Simulation summary

| Formula | Space group | System | Theory | Remark | Result |
|---|---|---|---|---|---|
| AlP | F4̄3m | Sc_Al at the (111) intrinsic stacking fault, q = 0 | r2SCAN (VASP) | - | relaxation volume far from the fault 10.5 Å^3 |
| decomposition of adsorbed Al(Me-amd)Cl₂ into adsorbed Al(Me-amd)Cl and one chlorine adatom on the Al/Co-terminated (110) surface of CoAl | - | Me-amd: N,N'-dimethylacetamidinate | r2SCAN+rVV10//rev-vdW-DF2 | the same calculation in rev-vdW-DF2 missed its lab check; close to its periodic image, so may depend on the cell's size; the slab's lower magnetic state isn't used | activation barrier relative to the adsorbed reactant 0.21 eV; transition-state energy relative to the gas-phase reactant -2.15 eV |
| Si dangling bond (backed by two Ge and one Si) with added Cl near the interface of HfO2/SiO2 on Si0.75Ge0.25(001) strained to Si | - | 0.6-Å depth in Si₀.₇₅Ge₀.₂₅ relative to interface 4, where the lower (001) face of Si₀.₇₅Ge₀.₂₅ meets SiO₂ | r2SCAN meta-GGA | one site in one model; the site was built around H, so may be tight; a lower structure may be missing; not checked against measurements | energy released on binding a free Cl atom, with the defect in charge state 0 both before and after 3.23 eV; binding energy with respect to free atomic chlorine (positive if favorable) for a Fermi level at the Si₀.₇₅Ge₀.₂₅ valence band edge 3.23 eV; Cl removal energy referenced to the free atom at E_F = (E_c + E_v)/2 of Si₀.₇₅Ge₀.₂₅ (positive if bound) 3.22 eV; chlorine binding energy referenced to the isolated atom in the n-type limit (Fermi energy at the CBM of Si₀.₇₅Ge₀.₂₅, positive if favorable) 2.94 eV |
| RhI₃_ads on rhodium (111) | - | - | RPBE//rev-vdW-DF2 | the same calculation in rev-vdW-DF2 missed its lab check | adsorption energy, with more negative values meaning stronger binding -4.36 eV; E_form (ref. Rh(s), HI(g), H₂(g)) -3.63 eV |
| Rh_Ti in a-TiB₂ | - | mean of the per-site values | RPBE on r2SCAN geometries | not checked against measurements; a learned potential made the glass; some hops differ from the host atom's; sites were chosen for an easy hop of the host's atom | dopant–vacancy pair binding energy, adjacent Ti vacancy, positive if attractive 0.00 eV; activation energy offset from titanium self-diffusion by vacancy hopping (migration energy difference minus vacancy binding energy) -0.42 eV |
| RuAl | Pm3̄m | under (112)[1̄1̄1] shear, all other stress components relaxed | RPBE | not checked against measurements; in r2SCAN an instability sets in before the peak | shear strain (engineering) at peak stress 22.5 % |
| reaction Sc(Me-amd)Cp2* → ScCp2* + Me-amd* on Al/Sc-terminated Al3Sc(111) | - | Me-amd: N,N'-dimethylacetamidinate | RPBE//rev-vdW-DF2 | only an estimate, as no saddle converged | transition-state energy relative to the gas-phase reactant 1.25 eV |
| non-crystalline MoO₃ bearing 4.1 surface OH per nm² as a stand-in for the native oxide of Mo metal in comparison with non-crystalline SiO₂ bearing 4.1 surface OH per nm² | - | initial uptake of HfCl4 after the inhibitor acetic acid (100 Pa; a full layer wherever it stays), precursor supplied at 10 Pa | transition-state theory on HSE06-D3(BJ)//r2SCAN+rVV10 (no better than guessing on published processes) | r2SCAN+rVV10 missed its lab check on sticking probabilities; first steps on ideal surfaces, not a film's selectivity; one patch of a glass that a learned potential made; the limits are for a further step that takes 1 s or no time; the slab has a lower form; this approach missed its lab check on selectivity; uptake on SiO2 may be too low; uptake on oxidised Mo is rough | lower bound on log₁₀(r_Mo,ox/r_SiO₂) for oxidized Mo at 150 °C -6.7; lower bound on log₁₀(r_Mo,ox/r_SiO₂) for oxidized Mo at 250 °C -5.0; log10(r_ox-Mo/r_SiO₂) upper bound (150 °C) 3.1; log10(r_ox-Mo/r_SiO₂) upper bound (250 °C) 2.6 |
| a bilayer of α-In2Se3-type Ga2Se3 (fourfold side up) on α-In2Se3-type Ga2Se3 (fourfold side down) sliding from AbBcA BaCcB to AbBcA CbAaC stacking | - | sites lettered from the bottom, anions in capitals | DFT-LDA | the same calculation in r2SCAN+rVV10 missed its lab check | shear domain wall width (Frenkel-Kontorova model) 3.68 nm |
| Ru(0001)-(2×2) with 0.25 ML of O in hcp sites | - | S atom (bonded to C, and to 2 Ru of the surface) of intact adsorbed COS, surface coverage 0.99 nm⁻² | PBEsol ΔSCF on r2SCAN+rVV10 geometries | its lab check passed, but had no case like this; partly dissociated, with a bond stretched by over 18%; at best metastable, as a reacted form is lower | binding energy E_b of the sulfur 2p3/2 level with respect to the Fermi energy after calibration to one experimental line 162.19 eV |
| bixbyite In₂O₃ | Ia3̄ | Y-for-In substitution, charge +1, spin 1/2, on the In site with 6 O at a mean 2.19 Å, about C2 symmetry, nucleus: In with 6 O at 2.12 to 2.26 Å, 2.26 Å from the atom with the most spin, mean of 2 alike | HSE06 hybrid DFT | the isotropic part lacks core polarization | ¹¹⁵In isotropic hyperfine constant -51.5 MHz; b(¹¹⁵In) (A∥ = a + 2b) -1.24 MHz |
| pristine Co(0001) | - | reaction MoO2Cl2 → MoOCl2* + O* at a full inhibitor layer of aniline (bound by aniline → C6H6N* + ½ H2; 2.0 per nm²), less one molecule per cell,, 10 Pa gas pressure, 1.47 nm² cell | transition-state theory on optB88-vdW//r2SCAN+rVV10 | not checked against measurements; no saddle was found; the inhibitors move aside, over an unknown barrier; the product can fall back, so it assumes a further step that takes 1 s; the products lie above the transition state; with estimated vibrations | log₁₀ of the net reaction rate per surface site (s⁻¹) at 250 °C, side reactions ignored -5.9; log₁₀ of the net reaction rate per surface site (s⁻¹) at 400 °C, side reactions ignored -4.6; log₁₀ of the net reaction rate per surface site (s⁻¹) at 550 °C, side reactions ignored -3.7 |
| gas-phase reaction WF6 + SiF(OH)(OSiH3)2 → W(OSiF(OSiH3)2)F5 + HF | - | second reactant: a molecular model of a silanol beside a fluoride; surface modeled: silica | PBE0-D3(BJ)//ωB97X-D3(BJ) | not checked against measurements | ΔH‡ (298 K, singlet path, vs. separated reactants) 55.0 kJ mol⁻¹ |
| CH₃C(O)₂CHC(C)O_ads on molybdenum (110) | - | - | rev-vdW-DF2 | - | net adsorbate charge (Bader partitioning of the electron density) -2.78 e; adsorption-induced work function change at a coverage of one adsorbate per 1.12 nm² -0.31 eV; highest harmonic wavenumber of the adsorbate 3048 cm^-1 |
| 4H-SiC(0001):OH (1 OH per top Si) | - | band of the O-H stretch of weakly hydrogen-bonded OH bonded to Si (one mode per cell) at the reacting site after the step O-H* + SiMe3(NMe2) → O-SiMe3* + HNMe2, lateral cell size 1.0 nm² | rev-vdW-DF2 | an idealized termination; the product may have lower forms | harmonic frequency 3541 cm^-1 |
| the reaction Si2H6* + I* → SiH3SiH2* + HI* on Si-terminated hexagonal MoSi2(10-11) | - | - | RPBE//rev-vdW-DF2 | the surface itself rearranges | E_a relative to separately adsorbed reactants 1.63 eV |
| a rearranged form of amorphous Si3N4 with NH2 and NH, after adsorbing 0.9 HCl per nm² | - | 1.16 nm² cell | r2SCAN+rVV10 | a rebuilt layer, which a real surface needn't reach; one patch of a glass that a learned potential made | Q_Bader (mean, before modification) of surface Si that ends up bonded to 1 added Cl 3.21 e; Q_Bader (mean, after modification) of surface Si bonded to 1 added Cl 3.17 e; starting mean length of the surviving Si–N back bonds at surface Si to which 1 added Cl will be bonded 1.709 Å; mean Si–N back-bond length after modification, intact back bonds of surface Si bonded to 1 added Cl 1.716 Å |
| gaseous OPh | - | name: phenoxyl radical | binary-encounter-Bethe (BEB) theory on Hartree-Fock orbitals with an ωB97M-V threshold | not checked against measurements | electron energy at the ionization cross section maximum 82 eV |
| the reaction CH3CH* → CH3* + CH* on Si-terminated NbSi2(10-12) | - | - | RPBE//rev-vdW-DF2 | - | activation barrier relative to the adsorbed reactant 1.85 eV |
| Zn-Zr co-doped wurtzite GaN with 8.33% Zn and 8.33% Zr on the cation sites | - | cell and ions relaxed to zero stress, single Ga₄₀Zn₄Zr₄N₄₈ SQS cell | r2SCAN meta-GGA | not checked against measurements | √(C_33^D/ρ) 7.54 km s⁻¹ |
| gaseous SiH3(dmp)⁺ | - | doublet, rearranged, cation of: (3-dimethylaminopropyl)silane | ωB97X-D3(BJ) | - | shortest silicon–hydrogen distance 1.482 Å; shortest silicon–carbon distance 1.889 Å; Si–N interatomic distance 3.419 Å |
| Ge-doped tetragonal Hf₀.₂₅Zr₀.₇₅O₂ (P42/nmc) with 3.12% of the cation sites substituted | - | cell and ions relaxed to zero stress, single Zr₂₄Hf₇GeO₆₄ SQS cell | DFT-LDA | not checked against measurements | shortest cell edge in the pseudocubic setting 5.024 Å; intermediate pseudocubic lattice parameter 5.025 Å; longest pseudocubic lattice constant 5.096 Å |
| the reaction Ir(MeCp)* + O* → Ir(cyclo[C(CH2)CHCHCHCH])* + OH* on Ir(111) | - | - | optB88-vdW//rev-vdW-DF2 | this method puts whole depositions too far uphill | reaction energy at infinite separation of the adsorbed species 0.43 eV |
| bare (100) surface of TiN | - | ordered monolayer of the phosphonic acid C6H7O3P (R-PO(OH)2 → RPO3* + H2, R = phenyl) | rev-vdW-DF2 | this kind of calculation missed its lab check | grafting density giving the lowest per-molecule energy (of 3.2, 3.74 and 4.48) 3.20 molecules/nm² |